Calculated properties

| crystal | space group | case | expt. | method | remark | result |
|---|---|---|---|---|---|---|
| tetragonal As2 Mg2 Na1 Rb1 | P4mm | - | - | r²SCAN | without LO-TO splitting | highest Γ-point phonon frequency 305 cm^-1 |
| MgZnSSe | R3m | - | - | HSE06 | - | theoretical smallest direct gap 2.742 eV |
| rhombohedral Ca1 Cu2 Pt1 | R3m | - | - | PET-OMat-S (machine-learned potential) | - | c44 12.21 GPa; Poisson's ratio from the Hill-averaged bulk and shear moduli 0.305; longitudinal sound velocity v_l (polycrystalline) 3.495 km/s; shear sound speed (polycrystalline) 1.852 km/s; Debye temperature Θ_D from the average sound velocity 229.4 K |
| Sr2Au2PAs | P-6m2 | - | - | vdW-DF-C09 | - | ΔE_f -0.97 eV per atom |
| rhombohedral Cd1 O6 P3 Tl1 | R3 | - | - | SevenNet-0 (machine-learned potential) | - | ΔE_f -1.54 eV per atom |
| trigonal Ag2 Ca1 Te2 | P-3m1 | - | - | PET-OMAD-S+D3(BJ) (machine-learned potential) | - | Voigt–Reuss–Hill shear modulus 13.40 GPa; polycrystalline Young's modulus (Hill) 37.21 GPa; c11 83.23 GPa; c12 47.67 GPa; c13 40.64 GPa; c33 76.39 GPa |
| cubic magnesium orthogermanate | Fd-3m | -2% biaxial strain in the (001) plane | Mg2GeO4 (spinel, Fd-3m): optical gap = 5.1 eV (film, spectroscopic ellipsometry) | r²SCAN | - | theoretical smallest direct gap 4.292 eV |
| Bi3SbS3Te3 | Pm | -1.6% uniaxial strain along [010] | - | r2SCAN+D3(BJ) | - | lowest ω_opt(Γ) (< 0 if imaginary) -31.12 cm^-1 |
| trigonal Al2 C2 Mo1 W3 | P3m1 | - | - | PBEsol | - | V/N 13.0 Å3/atom |
| orthorhombic Au1 Cs2 F1 | Cmcm | - | - | r²SCAN | - | hole effective mass m_h* harmonically averaged over directions 0.364 m₀ |
| tetragonal cadmium sulphide | P4_2/mnm | -2.4% uniaxial strain along [110] | unstrained CdS (wurtzite, zincblende): band gap = 2.42 eV (300 K, direct) | evGW@r2SCAN | - | theoretical energy gap 2.57 eV |
| tetragonal Ca1 Cs1 H4 K1 | I4mm | - | - | r²SCAN | - | hole effective mass m_h* harmonically averaged over directions 1.308 m₀; Voigt–Reuss–Hill shear modulus 11.38 GPa; polycrystalline Young's modulus (Hill) 28.00 GPa; c11 40.32 GPa; c12 8.31 GPa |